Computed values

formula; case; method; remark; result
diamond cubic elemental silicon; complex formed by a C interstitial and a substitutional Al atom, charge 0, spin 1/2, about C2v symmetry, nucleus: C with 2 Si at 1.82 Å and 1 Al at 1.88 Å, part of the defect and with the most spin; DD-PBE0 on HSE06 geometries; -; "¹³C isotropic hyperfine parameter a_iso 43.2 MHz; b(¹³C) (where A∥ = a + 2b) 45.2 MHz; spin density integrated over the atom's Voronoi cell 0.521 electrons"
porous carbon-doped oxide (SiCOH) with a methyl-to-silicon ratio of 2:3 (Si27C18O45H54 supercell); reaction Si-O + H2O → Si-OH + H-O of one molecule with one Si-O bond, one bond chosen as representative, 1.62 Å long, coordination 3 O + 1 C at the attacked Si and 2 Si at the leaving O, angle at that O 141°; r²SCAN+rVV10; "this method missed its lab check on reaction energies; the glass is a bond-switching model"; "G(products) − G(reactants) at 25 °C with each gas at 1 bar 0.69 eV; G(products) − G(reactants) at 400 °C with each gas at 1 bar 1.28 eV; G(products) − G(reactants) at 900 °C with each gas at 1 bar 2.01 eV"
interstitial H at the (211) twin boundary in C11b MoSi2; one solute atom per 0.85 nm²; DFT (PBEsol); not checked against measurements; free-surface minus interface segregation energy per solute atom (Rice-Wang, negative = embrittling), with the most stable site on either fracture surface -0.84 eV
Zr(C5H5)2Cl2(s); P-1 molecular crystal with 4 formula units in the primitive unit cell; r²SCAN-D4//rev-vdW-DF2; "the same calculation in rev-vdW-DF2 missed its lab check on differences between like compounds; melting and decomposition are ignored; this method overstates metal-organics' vapor pressures, on average over tenfold"; "log10(p_vap/Pa) at 25 °C -0.6; log10(p_vap/Pa) at 100 °C 2.6; log10(p_vap/Pa) at 150 °C 4.2; log10(p_vap/Pa) at 200 °C 5.3; subl. temp. (VP = 1 mmHg) 359 K"
antipolar orthorhombic Pbca Hf0.5Zr0.5O2 with a silicon cation fraction of 6.25%; film constrained in plane to the (001) net of the polar phase, biaxially strained by +1%, own lowest-energy orientation, alloy modeled by one Hf15Zr15Si2O64 SQS; r²SCAN+rVV10; -; "average Bader charge of Si 3.26 e; average Bader charge of Hf 2.73 e; average Bader charge of Zr 2.69 e; average Bader charge of O -1.37 e"
AlMe3 adsorbed on bare Cu(100); coverage 0.99 per nm², intact; r²SCAN+rVV10; -; "net atoms-in-molecules (Bader) charge on the adsorbate 0.13 e; adsorbate-induced work function change -0.37 eV"
gaseous TiMe3; -; PBE0-D3(BJ); -; "R(Ti-C), central atom-ligand 2.082 Å; IAO partial charge of the central Ti atom 1.25 e; Bader charge of the central Ti atom 1.65 e"
gas-phase reaction MoO2Br2 + HOSiH2OSiH2OH → MoO(OSiH2OSiH2OH)(OH)Br2; "second reactant: a molecular model of a pair of neighbouring silanols; surface modeled: silica"; ωB97M-V//ωB97X-D3(BJ); another of the model's groups binds in the highest saddle, which may lie too low; "quantum tunnelling correction factor at 100 °C from the Eckart model for the highest transition state 3.4; quantum tunnelling correction factor at 200 °C from the Eckart model for the highest transition state 2.1; quantum tunnelling correction factor at 300 °C from the Eckart model for the highest transition state 1.6; quantum tunnelling correction factor at 400 °C from the Eckart model for the highest transition state 1.4"
3C-gallium(III) phosphide; complex formed by a vacancy on the P sublattice and a vacancy on the Ga sublattice, charge -3, spin 1/2, about Cs symmetry, nucleus: Ga with 4 P at 2.35 to 2.37 Å, 3.95 Å from the atom with the most spin, mean of 2 alike; r²SCAN on HSE06 geometries; -; spin density integrated over the atom's Voronoi cell 0.025 electrons
low-density amorphous InGaZnO4 (4.75 g/cm³); "Ga atom (bonded to 4 O; 3.20 Å from the defect) at an O vacancy holding two H (charge 0; as two H on metals; the missing O was bonded to 2 In, 1 Ga and 1 Zn; nearest metals Zn at 2.0 Å, Ga at 2.4 Å, In at 2.5 Å, In at 2.5 Å and Ga at 3.3 Å)"; r2SCAN meta-GGA; "not checked against measurements; a learned potential made the glass; with the core hole its sign may differ"; "initial-state gallium 1s core-electron binding energy minus its mean value in the film without defects -0.22 eV; initial-state chemical shift of the Ga 1s XPS binding energy from the same atom's defect-free value 0.02 eV"
gas-phase reaction Al(iPr-amd)Cl2 → Al(CH3CH(CH3)NC(CH3)NCHCH3)Cl2 + CH3; iPr-amd: N,N'-diisopropylacetamidinate; CCSD(T)//PBE0-D3(BJ); not checked against measurements; reaction enthalpy at 298 K 331.5 kJ mol⁻¹
a-In–Ga–Zn–O with cation ratio In:Ga:Zn = 1:2:1; "O atom (bonded to 2 Ga and 1 Zn; 2.87 Å from the defect) at an O vacancy holding one H (charge -1; as H on metal; the missing O was bonded to 1 In, 2 Ga and 1 Zn; nearest metals Zn at 1.8 Å, In at 2.2 Å, Ga at 2.4 Å, Ga at 3.1 Å and Zn at 3.4 Å)"; HSE06 on r²SCAN geometries; "such values missed their lab check; a learned potential made the glass; it may ionize in a larger cell; metals trap two of the electrons, and in HSE06 such forms are almost never as stable as charge +1"; nuclear quadrupole coupling constant C_Q of ¹⁷O 5.61 MHz
wurtzite GaN with Be on 4.17% of the cation sites and O on 4.17% of the anion sites; zero stress, one Ga46Be2N46O2 special quasirandom structure (SQS), single-domain; r²SCAN+rVV10; not checked against measurements; "33 component of the piezoelectric stress tensor e 0.85 C/m²; 31 component of the piezoelectric stress tensor e -0.30 C/m²; 15 component of the piezoelectric stress tensor e -0.21 C/m²; e31,f piezoelectric coefficient of a substrate-clamped film -0.50 C/m²"
clean Ru(0001); "reaction RuO4 → RuO3* + O* at a full inhibitor layer of hexafluoroacetylacetone (enol) (bound by Hhfac → C5HO2F6* + ½ H2; 2.5 per nm²), less one molecule per cell,, 1.57 nm² periodic slab, gas held at 10 Pa"; transition-state theory on r²SCAN+rVV10; "not checked against measurements; from a constrained structure, not a true saddle; the inhibitors move aside, over an unknown barrier; with estimated vibrations"; "activation energy of the reaction from the adsorbed state, from the local Arrhenius slope at 250 °C 0.43 eV; log10 of the prefactor of the reaction from the adsorbed state in s⁻¹ at 250 °C 13.2; log10[k(250 °C)/s⁻¹] for the adsorbed precursor state reacting 9.1; log k_b (base 10, backward reaction, s⁻¹) at 250 °C 3.9; log10 of the reactive sticking coefficient at 250 °C 0.0"
Sn-doped Si3Ge (P-4m2, 3.12% of Ge sites substituted, 3.8×10²⁰ cm⁻³); ordered alloy supercell, periodic charge-neutral doping, pristine r2SCAN lattice constants, SOC not included; TASK on r²SCAN geometries; the same calculation in HSE06 missed its lab check; computed doping-induced change in the separation of the host-like conduction and valence band edges -0.024 eV
a-In–Ga–Zn–O with cation ratio In:Ga:Zn = 1:4:1; "Ga atom (neighbours O at 1.88, 1.92, 1.93, 1.95 and 1.97 Å; nearest metal Ga at 2.93 Å; 2.12 Å from the defect) at an O vacancy (charge +2; the missing O was bonded to 3 Ga; nearest metals Ga at 1.8 Å, Ga at 2.1 Å, Ga at 2.3 Å, In at 2.8 Å and Ga at 3.3 Å)"; LAK on r²SCAN geometries; "such values missed their lab check; a learned potential made the glass; includes a lasting rearrangement of the glass"; "⁷¹Ga quadrupolar coupling constant C_Q -14.6 MHz; EFG tensor asymmetry 0.75"